First-principles data

Crystal  Case  Method  Si-C Wiberg bond order (bond to the leaving group)  Intrinsic atomic orbital charge on the central Si [e]  Intrinsic atomic orbital charge on the leaving C [e]
second transition state in the aqueous cleavage of the Si-C bond of SiF3-C2H5 (a cluster model of a low-k film, as made or after a plasma) by HF  3 further explicit waters, etchant at 1 mol/L, associative path; at this point: Si-O forms, Si-C breaks and 2 H transfers  ωB97M-V/SMD//B3LYP-D4  0.45  2.03  -0.68
the intermediate in the aqueous cleavage of the Si-C bond of Si(OH)2F-CH3 (a cluster model of a low-k organosilicate) by H3PO4  3 further explicit waters, etchant at 1 mol/L, associative path; at this point: adduct  ωB97M-V/SMD//B3LYP-D4  0.79  1.83  -0.93
the second transition state in the aqueous cleavage of the Si-C bond of Si(OH)3-CH3 (a cluster model of a low-k organosilicate) by F⁻  2 further explicit waters, etchant at 1 mol/L, associative path; at this point: Si-C breaks and H transfer  ωB97M-V/SMD//B3LYP-D4  0.21  1.93  -1.00
intermediate in the aqueous cleavage of the Si-C bond of Si(OH)F2-CH2SiH3 (a cluster model of SiC or SiCO) by OH⁻ with N(CH3)4⁺  3 further explicit waters, etchant at 1 mol/L, its parts already together, associative path; at this point: adduct  ωB97M-V/SMD//B3LYP-D4  0.74  1.85  -1.12